1. monoclinic TlBi4In7S18 in Pm, no. 6: DFT (r2SCAN) bulk modulus 26 GPa
2. chalcopyrite CdSnP2 in I-42d, no. 122: DD-r2SCANH with spin-orbit coupling calculated band gap 1.27 eV [experiment: band gap 1.16 eV (chalcopyrite, 300 K, direct, undoped)]